Calculated properties

orthorhombic Ba<sub>2</sub>PbO<sub>3</sub> [Immm] was studied in HSE06 hybrid DFT, where its calculated smallest valence-to-conduction band separation at the same k-point equals 3.26 eV.

monoclinic Lu<sub>3</sub>Al<sub>2</sub>F<sub>15</sub> [P2/c] was studied in r2SCAN meta-GGA, where its calculated smallest valence-to-conduction band separation at the same k-point equals 7.12 eV.

Within r2SCAN meta-GGA, orthorhombic Be<sub>2</sub>VN<sub>3</sub> [Pna2<sub>1</sub>] is found to have a calculated smallest valence-to-conduction band separation at the same k-point of 2.36 eV.

Within HSE06 hybrid DFT, rhombohedral ordered Rb<sub>0.5</sub>Na<sub>0.5</sub>SnF<sub>3</sub> [R-3] is found to have a calculated smallest valence-to-conduction band separation at the same k-point of 4.61 eV.

Within HSE06 hybrid DFT, CsPO3 [Pnma] is found to have a calculated smallest valence-to-conduction band separation at the same k-point of 6.89 eV.

rhombohedral CsPbF<sub>3</sub> (cesium lead trifluoride) [R3m] was studied in HSE06 hybrid DFT, where its calculated smallest valence-to-conduction band separation at the same k-point equals 6.38 eV.

Within HSE06 hybrid DFT, trigonal LiCrSe<sub>2</sub> [P-3m1] is found to have a calculated smallest valence-to-conduction band separation at the same k-point of 2.06 eV.

Within HSE06 hybrid DFT, trigonal Bi<sub>2</sub>Cd<sub>2</sub>S<sub>3</sub>I<sub>4</sub> [P-3m1] is found to have a calculated smallest valence-to-conduction band separation at the same k-point of 1.21 eV.

Within HSE06 hybrid DFT, monoclinic Mg<sub>2</sub>TaN<sub>3</sub> [Cc] is found to have a calculated smallest valence-to-conduction band separation at the same k-point of 2.56 eV and a calculated E<sub>g</sub>^SOC of 2.18 eV.

triclinic Sb<sub>3</sub>AsO<sub>6</sub> [P-1] was studied in HSE06 hybrid DFT, where its calculated smallest valence-to-conduction band separation at the same k-point equals 4.07 eV.

Within HSE06 hybrid DFT, tetragonal KLiO [P4/nmm] is found to have a calculated smallest valence-to-conduction band separation at the same k-point of 4.53 eV, a density ρ of 2.60 g/cm^3 and a formation energy ΔE<sub>cp</sub> relative to the most competing phases of 29 meV per atom.

Within HSE06 hybrid DFT, monoclinic NaGaS<sub>2</sub> [C2/c] is found to have a calculated smallest valence-to-conduction band separation at the same k-point of 3.74 eV.